Calculated properties

compound; symmetry; system; functional; remark; result
Zr5Sn3N; No. 193; -; r2SCAN; -; "mass density 7.67 g/cm³; formation energy ΔEcp relative to the most competing phases -14 meV per atom; E_coh 5.71 eV/atom; density of states at the Fermi level 0.50 per eV per atom"
YIn3N4; No. 8; -; HSE06; -; theoretical Eg 1.3 eV
AgGaSiO4; R3c; -; r2SCAN; -; "max. k_t² 4.1 %; maximum longitudinal piezoelectric coefficient d33 5.9 pC/N; maximum longitudinal piezoelectric constant e33 0.44 C/m2; largest thin-film transverse piezoelectric coefficient e31,f 0.30 C/m2; largest g33 over all crystal orientations 133.7 mV m/N; maximum energy harvesting figure of merit e31,f²/ε 2.3 GPa"
Ba3Ga4O9; No. 2; -; r2SCAN0; -; "ion-clamped dielectric constant 2.98; frequency of the softest optical mode at the Brillouin-zone center 47 cm⁻¹; wavenumber of the highest vibrational mode at the Brillouin zone center with TO–LO splitting 796 cm⁻¹"
MgBeGe2P4; I-4; -; B3LYP; -; volume per atom 20 Å^3/atom
Sr4Zr3TiO12; No. 123; (201) surface; r2SCAN; perhaps lowered by a distortion; surface energy σ 1.2 J/m^2
Bi3VO7; P-1; -; r2SCAN+rVV10; -; "highest AO figure of merit for longitudinal acoustic waves 27.00 10⁻¹⁵ s³/kg; max. Brillouin FOM (n⁷p²/ρv) 735 10⁻⁹ m² s/kg; pressure coefficient of the mean refractive index 19.07 10⁻³ per GPa; highest photoelastic stress coefficient 11.33 per TPa"
Ba2CaWO6; No. 87; (100) surface; r2SCAN+rVV10; -; surface energy σ 1.2 J/m^2
BaLaCu10; Pmmm; -; PBEsol; -; "mass density 8.07 g/cm³; formation energy ΔEcp relative to the most competing phases 29 meV per atom; density of states at the Fermi level 0.51 per eV per atom"
GaAlN2; No. 33; (110) surface; r2SCAN+rVV10; -; surface energy σ 2.4 J/m^2
MgHgCd2Se4; No. 121; (101) surface; r2SCAN+rVV10; -; surface energy σ 0.6 J/m^2
Sc3GaO6; No. 148; -; AMSET without the carriers' screening of phonons (r2SCAN's bands fitted to HSE06's, with spin-orbit coupling); -; "hole mobility at 900 K (AMSET) 0.0 cm2/V·s; AMSET power factor S²σ at optimal hole doping at 900 K 2.9 μW/(cm K²); AMSET-predicted Seebeck coefficient α at nh = 10¹⁹ cm⁻³ and T = 900 K 625 uV/K; p-type zT_max at 900 K for an assumed κ_lat 0.25; AMSET hole mobility along the second-best axis at 900 K 1 cm2/V·s; intrinsic hole–polar-phonon scattering rate at 900 K 548.8 per ps"
CdAl4O7; No. 15; -; r2SCAN0; -; net magnetic moment μ 0.0 Bohr magnetons per atom
MgHfO3; No. 161; -; Boltzmann equation in the hybrid HSE06; -; "κC/(κP + κC) at room temperature (phonon BTE, HSE06) 2.41 %; lattice thermal conductivity anisotropy ratio κ_max/κ_min at room temperature (BTE, HSE06) 1.21; HSE06 lattice thermal conductivity along the least conductive direction at room temperature 10.9 W/(m·K); mean ratio of phonon linewidth to phonon frequency at room temperature from the Boltzmann equation with HSE06 force constants 1.37 %; orientationally averaged κph at room temperature from the BTE with HSE06 force constants 11.69 W/(m·K)"
Sr12Al14O33; No. 82; -; r2SCAN0; -; net magnetic moment μ 0.0 Bohr magnetons per atom
Mg3MnTe4; No. 25; -; r2SCAN; -; volume per atom 33 Å^3/atom
Na2NbF7; No. 15; -; r2SCAN; -; net magnetic moment μ 0.0 Bohr magnetons per atom
NaCaTiTaO6; P21; -; HSE06; -; theoretical Eg 4.3 eV
phoenicochroite (Pb2CrO5); -; (11-1) surface, no spin; r2SCAN; -; surface energy σ 0.3 J/m^2
Hf4NiIr; No. 97; (101) surface; r2SCAN; -; surface energy σ 2.0 J/m^2
Ga5As3Te3; Cm; -; r2SCAN+rVV10; -; theoretical Eg 0.6 eV
Sc4Bi3; No. 220; -; r2SCAN+rVV10, Reuss's bound at 300 K; -; Reuss bulk modulus at room temperature from dispersion-corrected r2SCAN 65.2 GPa
SnGe3Te4; No. 160; -; r2SCAN+rVV10; -; net magnetic moment μ 0.0 Bohr magnetons per atom
Cd4OS3; Pmn21; -; Boltzmann equation in r2SCAN; -; "off-diagonal share of κ_lat at room temperature with the r2SCAN meta-GGA 2.20 %; highest-to-lowest directional ratio of lattice thermal conductivity κl at room temperature obtained by solving the BTE with r2SCAN force constants 1.23; lattice thermal conductivity along the least conductive direction at room temperature (BTE, r2SCAN) 4.81 W/(m·K); mode-averaged phonon linewidth normalized by frequency at room temperature with the r2SCAN meta-GGA 1.1 %; κl,avg (300 K, phonon BTE, r2SCAN) 5.32 W/(m·K)"